Simulation summary

interstitial H in non-crystalline In-Ga oxide of metal ratio In:Ga = 1:2 (180-atom sample no. 1, Fermi level at the conduction band minimum, against ½H2) was studied in DFT (r2SCAN) (remark: a learned potential made the glass; the activation energy is too high, to judge by measurements), where its lowest formation energy plus long-range migration barrier (charge +1) equals 0.30 eV.